First-principles data

## trigonal SnGe2SSe2 (P3m1, trigonal)
DFT (PBEsol) results
remark: without LO-TO splitting
highest Γ-point phonon frequency: 240 cm⁻¹

## monoclinic Rb3NbSe3Te (Cm, monoclinic), ordering with Cm symmetry, 53% of pairs unlike
r2SCAN meta-GGA results
atomic volume: 38 Å³/atom

## Ti2Cu7 (C2/m)
DFT (PBEsol) results
heat of formation: -0.1 eV/atom

## orthorhombic Na2TaNbO6 (Imm2, orthorhombic)
r2SCAN+rVV10 results
remark: doubtful
orientationally averaged effective hole mass (harmonic average): 1.627 mₑ

## cubic Cd2MnReO6 (Fm-3m, cubic)
r2SCAN meta-GGA results
remark: doubtful
D(E) averaged from about 0.2 eV below to about 0.2 eV above EF: 0.433 states/eV per atom
spin polarisation in the vicinity of the Fermi level: -2.81 %
largest local magnetic moment (spin contribution): 3.649 μ_B

## rhombohedral Cd5Se4Te (R3m, rhombohedral), +1% (11-20) biaxial strain, out-of-plane dimension fixed
HSE06 hybrid DFT results
mean nearest-neighbour distance: 2.694 angstrom
d_min(Se–first shell): 2.672 angstrom
maximum distance from Se to its first-shell neighbors: 2.702 angstrom

## orthorhombic W2CoIr (Pmma, orthorhombic), -0.75% biaxial strain parallel to (010)
PET-MAD-S 1.6 (machine-learned potential) results
atomic volume: 14 Å³/atom

## hexagonal LaLuNi4Ga2 (P-6m2, hexagonal)
HSE06 hybrid DFT results
heat of formation: -0.6 eV/atom

## rhombohedral Sc5Hf3C8 (R-3m, rhombohedral)
DFT (PBEsol) results
wavenumber of the lowest-lying optical phonon at the Brillouin zone centre (negative if imaginary): 142.5 cm⁻¹

## triclinic C6Al2Cl10N2S4 (P-1, triclinic), 0.5 GPa
DD-RSH-CAM results
computed band gap: 2.4 eV

## hexagonal Au2PbGa2 (P6_3/mmc, hexagonal)
r2SCAN meta-GGA results
remark: doubtful
D(E) averaged from about 0.2 eV below to about 0.2 eV above EF: 0.339 states/eV per atom
Voigt–Reuss–Hill shear modulus: 15.66 GPa
Hill-averaged Young's modulus: 43.92 GPa
ν (Hill average): 0.402
vL (polycrystal): 2.900 km/s
polycrystalline transverse sound velocity: 1.173 km/s

## monoclinic C4O2S4 (P2_1/c, monoclinic), 1 GPa
rVV10 results
orientationally averaged effective hole mass (harmonic average): 2.518 mₑ

## monoclinic TiPtSe4 (P2/m, monoclinic)
rev-vdW-DF2 results
D(E) averaged from about 0.2 eV below to about 0.2 eV above EF: 0.330 states/eV per atom

## Mn5Pt (Cmmm), +3.38% shear strain between [001] and [100]
HSE06 hybrid DFT results
remark: doubtful: the result may have an error that comes from the set-up or the analysis
largest local magnetic moment (spin contribution): 3.975 μ_B

## cubic Sc2GaZn (Fm-3m, cubic)
PET-OMat-S (machine-learned potential) results
remark: without LO-TO splitting
highest Γ-point phonon frequency: 226 cm⁻¹

## tetragonal Rb2AgAuH6 (I4/mmm, tetragonal)
WC results
wavenumber of the lowest-lying optical phonon at the Brillouin zone centre (negative if imaginary): 50.19 cm⁻¹

## trigonal V2Nb2CN (P3m1, trigonal)
HSE06 hybrid DFT results
D(E) averaged from about 0.2 eV below to about 0.2 eV above EF: 0.345 states/eV per atom

## cubic GdAu2Mg (Fm-3m, cubic)
PET-OMat-S (machine-learned potential) results
heat of formation: -0.8 eV/atom

## tetragonal Pb2ZnSnTe4 (P4/mmm, tetragonal), 1.5 GPa
HSE06 hybrid DFT results
D(E) averaged from about 0.2 eV below to about 0.2 eV above EF: 0.090 states/eV per atom

## monoclinic K3ScH2F4 (C2/m, monoclinic)
DFT (PBEsol) results
atomic volume: 18 Å³/atom

## C8H5FN4 (P-1), at 3 GPa
r2SCAN+D3(BJ) results
atomic volume: 9 Å³/atom

## trigonal Mg3Cd2HgSe6 (P3m1, trigonal), 8 GPa
r2SCAN meta-GGA results
effective mass of electrons: 0.15 mₑ

## VTe (Cmcm)
DFT (PBEsol) results
largest local magnetic moment (spin contribution): 1.856 μ_B

## trigonal Ga2B6N5P3 (P3m1, trigonal)
r2SCAN meta-GGA results
orientationally averaged effective hole mass (harmonic average): 0.374 mₑ